alpha-Ge, point defect Mn_Ge, at the measured lattice, charge -1, spin 2, about Cs symmetry, nucleus: Ge with 4 Ge at 2.43 to 2.46 Å, 4.02 Å from the atom with the most spin, mean of 2 alike; r2SCAN on HSE06 geometries (remark: the isotropic part lacks core polarization); ⁷³Ge isotropic HF parameter a: -3.91 MHz; uniaxial part (A∥ − A_iso)/2 of the Ge-73 hyperfine tensor: -0.16 MHz
zinc-blende SiGe [F-43m], Hg on Si's site, an ordered alloy, charge 0, spin 1, about C3v symmetry, nucleus: Ge with 4 Si at 2.40 to 2.41 Å, 3.83 Å from the atom with the most spin, mean of 6 alike; DD-PBE0 on HSE06 geometries (remark: the ground state is unsure; the isotropic part lacks core polarization); ⁷³Ge isotropic HF parameter a: -2.64 MHz; uniaxial part (A∥ − A_iso)/2 of the Ge-73 hyperfine tensor: -0.99 MHz
α-quartz GeO₂, Hf_Ge–Hf_Ge center, charge +1, spin 1/2, about C1 symmetry, nucleus: Ge with 4 O at 1.72 to 1.75 Å, 3.68 Å from the atom with the most spin; PBEsol on HSE06 geometries (remark: a lower, rearranged state exists; the isotropic part lacks core polarization); ⁷³Ge isotropic HF parameter a: 3.75 MHz; uniaxial part (A∥ − A_iso)/2 of the Ge-73 hyperfine tensor: -0.10 MHz
4H-CSi, B_C–Ge_Si center, 4H polytype, charge +1, spin 1, on the hexagonal site of Si and the quasi-cubic site of C, about C1 symmetry, nucleus: Ge with 3 C at 1.94 to 1.96 Å and 1 B at 2.04 Å, part of the defect, 2.04 Å from the atom with the most spin; HSE06 (remark: the ground state is unsure; the isotropic part lacks core polarization); ⁷³Ge isotropic HF parameter a: 6.31 MHz; uniaxial part (A∥ − A_iso)/2 of the Ge-73 hyperfine tensor: -4.64 MHz